We ran WC on orthorhombic WTiRuNi (Pmmm, no. 47) and found that its density of states within about 0.2 eV of the Fermi energy is 0.935 states/eV per atom and its mean Fermi velocity ⟨vF⟩ is 4.139 10⁵ m/s.
When cubic SrAlF6 (Fm-3m, no. 225) ((001) biaxial strain, ε = +1.2%) is calculated with PBEsol+D3(BJ), the density of states within about 0.2 eV of the Fermi energy is 1.652 states/eV per atom, the total energy per atom referenced to zero strain is 1.654 meV/atom and the mean in-plane normal stress in the tension-positive convention is 1.552 GPa.
We ran HSE06 on tetragonal SrAgZnGa2 (I-4m2, no. 119) and found that its density of states within about 0.2 eV of the Fermi energy is 0.408 states/eV per atom.
When CaIn4Zn2 (I4/mmm) is calculated with r2SCAN, the density of states within about 0.2 eV of the Fermi energy is 0.282 states/eV per atom.